The Si_B-Be_B complex in h-boron nitride (at the measured lattice, charge +1, spin 1/2, about C1 symmetry, nucleus: B with 3 N at 1.43 to 1.45 Å, 1.45 Å from the atom with the most spin) was studied in r2SCAN on HSE06 geometries, where its quadrupole coupling eQVzz/h of ¹¹B equals 3.75 MHz and its net spin on the atom (in its Voronoi cell) equals -0.015 electrons.